Th diffusion along the coincidence interface of Ir(111) with TiN(001), 16:11 lattice match, 4.3° rotation, strains of 3.6% and 0.3% in TiN / RPBE (remark: the same calculation in r2SCAN missed its lab check; an idealized interface) / energy of the substitutional Th above the most stable state of Th there: 0.00 eV / energy of the pair of substitutional Th and a vacancy on Ir sites above the most stable state of Th there: 0.27 eV
Ru(0001) fully covered with fcc-site H, surface Ru atom (bonded to 2 H and 9 Ru, and to C of the adsorbate; 0.1 Å above the adsorbate-free surface's top heavy atom) beside intact adsorbed CF2, θ = 0.99 nm⁻² / RPBE ΔSCF on r²SCAN+rVV10 geometries (remark: its lab check passed, but had no case like this; at best metastable, as a reacted form is lower; a bond of the surface opens) / core-level Ru 3d5/2 binding energy (from the Fermi level, calibrated to one measured line): 279.88 eV / core-level Ru 3d5/2 binding-energy shift (relative to the substrate's own line): -0.12 eV